First-principles data

r2SCAN gives orthorhombic CsCuSe2 (space group Pmmm, #47) a V/N of 32 A^3/atom.
HSE06 gives monoclinic Hf3SnO8 (space group P2, #3) a V/N of 12 A^3/atom.